formula & system & theory & remark & built-in voltage (top electron barrier minus bottom, at zero displacement field) [V] \\
\hline
shorted FeCAP made of (001)-oriented Pca21 Hf₀.₅Zr₀.₅O₂ and Mo(110) electrodes & single-domain ordered alloy 8 cation planes thick, atomically sharp interfaces, body-centered cubic molybdenum strained to the film, polarization measured from cubic fluorite, top contact with 1/2 additional hydrogen atoms per outermost cation & r2SCAN+rVV10 & not checked against measurements; such voltages were far off in lab checks, mostly with the wrong sign & 0.13 \\
T-phase (P4mm) PbTiO₃ (001) layer between two grounded Pt (001) contacts & 17 cation planes thick, ending in TiO2, fcc Pt strained to fit the film, abrupt single-domain model, with Nb in place of all the outermost cations at its top interface & r2SCAN+rVV10 & not checked against measurements; such voltages were far off in lab checks, mostly with the wrong sign & -0.16 \\
a shorted capacitor of wurtzite Al0.67Sc0.33N (0001) between Ti-ended TiN(111) electrodes & 8 cation planes thick, ordered alloy with zigzag chains of the rarer cation, rock-salt TiN strained to fit the film, single domain, with 1/3 N added for each outermost cation at its top interface & LDA on r2SCAN+rVV10 geometries & not checked against measurements; the electrode is strained by up to 5.6%; an interface reacted; carriers spilled into the film in r2SCAN+rVV10, so barriers and fields reflect a pinned band edge, not the interface; such voltages were far off in lab checks, mostly with the wrong sign & -0.51 \\
shorted FeCAP made of (111)-oriented Pca21 Hf₀.₅Zr₀.₅O₂ and Ru(0001) electrodes & 6 cation planes thick, ordered alloy, hcp Ru strained to fit the film, abrupt single-domain model, polarization counted from cubic fluorite, with 1/2 N added for each outermost cation at its top interface & r2SCAN+rVV10 & not checked against measurements; such voltages were far off in lab checks, mostly with the wrong sign & 0.18 \\
shorted FeCAP made of (001)-oriented Pca21 Hf₀.₅Zr₀.₅O₂ and W(110) electrodes & 8 cation planes thick, ordered alloy, bcc W strained to fit the film, abrupt single-domain model, polarization counted from cubic fluorite, with Y in place of all the outermost cations and 1/2 O removed for each outermost cation at its top interface & r2SCAN+rVV10 & not checked against measurements; such voltages were far off in lab checks, mostly with the wrong sign & 0.14 \\
a shorted capacitor of wurtzite Al0.67Sc0.33N (0001) between Pt(111) electrodes & 8 cation planes thick, ordered alloy with zigzag chains of the rarer cation, fcc Pt strained to fit the film, abrupt single-domain model, with 2/3 N added for each outermost cation at its top interface & LDA on r2SCAN+rVV10 geometries & not checked against measurements; an electrode reconstructed; such voltages were far off in lab checks, mostly with the wrong sign & 0.28 \\
short-circuited TiN(111)/Hf₀.₅Zr₀.₅O₂(001)/TiN(111) capacitor with a polar Pca2_1 film and Ti-terminated electrodes & 8 cation planes thick, ordered alloy, rock-salt TiN strained to fit the film, abrupt single-domain model, polarization counted from cubic fluorite, with 1 O removed for each outermost cation at its top interface & LDA on r2SCAN+rVV10 geometries & not checked against measurements; a band edge is near the Fermi level in r2SCAN+rVV10, so carriers may spill into the film; such voltages were far off in lab checks, mostly with the wrong sign & -0.01 \\
tetragonal (P4mm) PbTiO₃(001) sandwiched between SrO-terminated SrRuO₃(001) electrodes under short-circuit conditions & 17 cation planes thick, ending in TiO2, cubic perovskite SrRuO3 strained to fit the film, abrupt single-domain model, with Hf in place of all the outermost cations at its top interface & PBEsol on r2SCAN+rVV10 geometries & not checked against measurements; sensitive to spin; a band edge is near the Fermi level in r2SCAN+rVV10, so carriers may spill into the film; carriers spilled into the film in r2SCAN+rVV10, so barriers and fields reflect a pinned band edge, not the interface; such voltages were far off in lab checks, mostly with the wrong sign & -0.19 \\
tetragonal P4mm BaTiO₃(001) slab between two TiN(001) contacts held at the same potential & 16 cation planes thick, ending in TiO2 below and BaO above, rock-salt TiN strained to fit the film, abrupt single-domain model & PBEsol on r2SCAN+rVV10 geometries & not checked against measurements; the electrode is strained by up to 6.1%; carriers spilled into the film in r2SCAN+rVV10, so barriers and fields reflect a pinned band edge, not the interface; rough, as the potential in the film isn't linear; such voltages were far off in lab checks, mostly with the wrong sign & -0.30 \\